Compound & Theory & Remark & d(Cu)_min at the bottom of the step [angstrom] & Bader charge at the foot of the step [e] & Absolute value of the Hirshfeld magnetic moment at the step's foot [μB] \\
\hline
a single Cu adatom at a close-packed step, with Ag in every second site of its edge, of Cu(100) & r²SCAN+rVV10 & the adatom is metastable, as it's lower once it enters or rearranges the surface; the added element's arrangement is assumed & 2.38 & -0.01 & 0.00 \\